{"formula": "encounter complex of the gas-phase protolysis Ta(N(CH₃)₂)5 + HCOOH → Ta(N(CH₃)₂)4(HCOO) + HN(CH₃)₂", "case": "singlet", "xc": "ωB97X-D3(BJ)", "scissile Ta–N bond distance [Å]": 2.16, "Mayer bond order for the tantalum–nitrogen bond that undergoes cleavage in the reaction": 0.69, "scissile H–O bond distance [Å]": 1.04, "Mayer bond order for the hydrogen–oxygen bond that undergoes cleavage in the reaction": 0.77, "Ta-O internuclear distance for the bond formed in going from reactants to products [Å]": 3.56, "Ta–O Mayer BO (bond made in the reaction)": 0.09}
{"formula": "the gas-phase protolysis Ta(N(CH3)2)5 + H2O2 → Ta(N(CH3)2)4(OOH) + HN(CH3)2", "xc": "ωB97X-D3(BJ)", "reacting Ta-N bond length in reactant 1 [Å]": 2.02, "MBO(Ta–N) for the reacting bond in the first reactant": 1.10, "Hirshfeld charge q_Ta in reactant 1 [e]": 0.73, "internuclear distance of the reacting H–O bond in the second reactant [Å]": 0.97, "second-reactant Mayer bond order for the H–O bond that undergoes reaction": 0.98}
{"formula": "gas-phase protolysis TaH3Cp2 + N2H4 → TaH2(NH2NH)Cp2 + H2", "xc": "ωB97X-D3(BJ)", "length of the newly formed Ta–N bond in the first product [Å]": 2.06, "Ta–N Mayer bond order in the first product (new bond)": 1.19, "Hirshfeld stockholder charge on the first product's tantalum atom [e]": 0.39, "H–H bond distance (new bond, second product) [Å]": 0.76, "Mayer bond order (MBO) of the H–H bond formed in the second product": 1.00}